With PBEsol, we obtain for orthorhombic TaW in #67 a polycrystalline transverse sound velocity of 2.349 km s⁻¹ and a ΘD (elastic) of 307.5 K. With PBEsol, we obtain for monoclinic ordered In0.5Ga0.5S in #5 a polycrystalline transverse sound velocity of 1.452 km s⁻¹ and a ΘD (elastic) of 160.3 K. With PBEsol, we obtain for Zn3As2O8 in P-1 a polycrystalline transverse sound velocity of 2.515 km s⁻¹ and a ΘD (elastic) of 364.2 K. Calculations on cubic ordered Al0.75In0.25Te in #221 with PET-OMAD-S (machine-learned potential) yield a polycrystalline transverse sound velocity of 2.127 km s⁻¹ and a ΘD (elastic) of 240.1 K. Calculations on orthorhombic VGa in #65 with vdW-DF-cx yield a polycrystalline transverse sound velocity of 2.870 km s⁻¹ and a ΘD (elastic) of 399.7 K. Calculations on tetragonal K2TlInCl8 in #82 with PBEsol yield a polycrystalline transverse sound velocity of 1.287 km s⁻¹ and a ΘD (elastic) of 138.2 K. Calculations on cubic Ti6PdPt in #200 with HSE06 yield a polycrystalline transverse sound velocity of 2.563 km s⁻¹ and a ΘD (elastic) of 342.0 K. With SevenNet-0 (machine-learned potential), we obtain for tetragonal CsRbGeF4Br2 in #119 a polycrystalline transverse sound velocity of 0.783 km s⁻¹ and a ΘD (elastic) of 87.28 K. Calculations on trigonal Pd9Al2Sn in #164 with HSE06 yield a polycrystalline transverse sound velocity of 2.020 km s⁻¹ and a ΘD (elastic) of 275.2 K. With PBEsol, we obtain for monoclinic SnGeSi2O8 in #12 a polycrystalline transverse sound velocity of 5.088 km s⁻¹ and a ΘD (elastic) of 801.9 K. Calculations on Ga6PAs5 in P3m1 with PBEsol yield a polycrystalline transverse sound velocity of 2.936 km s⁻¹ and a ΘD (elastic) of 345.0 K. With PET-OMat-S (machine-learned potential), we obtain for orthorhombic Nb6CuAg3 in #38 a polycrystalline transverse sound velocity of 2.353 km s⁻¹ and a ΘD (elastic) of 302.6 K. With PBEsol, we obtain for tetragonal Au3AgNi2 in #123 a polycrystalline transverse sound velocity of 1.493 km s⁻¹ and a ΘD (elastic) of 205.7 K. Calculations on orthorhombic MgRuGa in #47 with PBEsol yield a polycrystalline transverse sound velocity of 2.960 km s⁻¹ and a ΘD (elastic) of 375.6 K. With PET-OMAD-S (machine-learned potential), we obtain for rhombohedral Mo3C2P in #155 a polycrystalline transverse sound velocity of 4.499 km s⁻¹ and a ΘD (elastic) of 658.2 K. Calculations on monoclinic CdZnAl3InO8 in #8 with PBEsol yield a polycrystalline transverse sound velocity of 3.309 km s⁻¹ and a ΘD (elastic) of 499.7 K. With PET-OMat-S (machine-learned potential), we obtain for monoclinic InB3As2Sb2 in #5 a polycrystalline transverse sound velocity of 3.062 km s⁻¹ and a ΘD (elastic) of 375.3 K. With r2SCAN, we obtain for orthorhombic ordered In0.2Al0.8N in #44 a polycrystalline transverse sound velocity of 5.115 km s⁻¹ and a ΘD (elastic) of 754.2 K. With PBEsol, we obtain for orthorhombic AgPt2Cu in #47 a polycrystalline transverse sound velocity of 1.699 km s⁻¹ and a ΘD (elastic) of 234.4 K. Calculations on Pd9Ag2Au in P-3m1 with PET-OMat-S (machine-learned potential) yield a polycrystalline transverse sound velocity of 1.931 km s⁻¹ and a ΘD (elastic) of 257.8 K. Calculations on tetragonal ZrTaFe2 in #123 with PBEsol yield a polycrystalline transverse sound velocity of 2.452 km s⁻¹ and a ΘD (elastic) of 336.1 K. With LDA, we obtain for trigonal InAl2AsP2 in #156 a polycrystalline transverse sound velocity of 3.282 km s⁻¹ and a ΘD (elastic) of 386.4 K. Calculations on orthorhombic Co2Ni3Ru3 in #71 with SevenNet-0 (machine-learned potential) yield a polycrystalline transverse sound velocity of 2.246 km s⁻¹ and a ΘD (elastic) of 330.9 K. Calculations on orthorhombic Na3TaSe2S2 in #42 with PBEsol yield a polycrystalline transverse sound velocity of 1.191 km s⁻¹ and a ΘD (elastic) of 129.5 K. Calculations on monoclinic Fe6Co3SiGe2 in #12 with PET-OMat-S (machine-learned potential) yield a polycrystalline transverse sound velocity of 2.406 km s⁻¹ and a ΘD (elastic) of 356.4 K. With PBEsol, we obtain for monoclinic Ba2YAu5S6 in #12 a polycrystalline transverse sound velocity of 1.489 km s⁻¹ and a ΘD (elastic) of 177.5 K. Calculations on orthorhombic ScAsO4 in #65 with PBEsol yield a polycrystalline transverse sound velocity of 4.673 km s⁻¹ and a ΘD (elastic) of 703.3 K. Calculations on monoclinic SrCaPb2TeSeS2 in #6 with PET-OMat-S (machine-learned potential) yield a polycrystalline transverse sound velocity of 2.056 km s⁻¹ and a ΘD (elastic) of 219.4 K. Calculations on cubic KTlZn2F6 in #225 with PET-MAD-S 1.6 (machine-learned potential) yield a polycrystalline transverse sound velocity of 2.427 km s⁻¹ and a ΘD (elastic) of 338.6 K. Calculations on monoclinic K2Cd2SPo2 in #12 with PBEsol yield a polycrystalline transverse sound velocity of 1.120 km s⁻¹ and a ΘD (elastic) of 115.5 K. Calculations on BaMgSO in Cmcm with r2SCAN yield a polycrystalline transverse sound velocity of 2.953 km s⁻¹ and a ΘD (elastic) of 356.6 K. With SevenNet-0 (machine-learned potential), we obtain for tetragonal Nb3VPt6Zn2 in #107 a polycrystalline transverse sound velocity of 1.418 km s⁻¹ and a ΘD (elastic) of 191.1 K.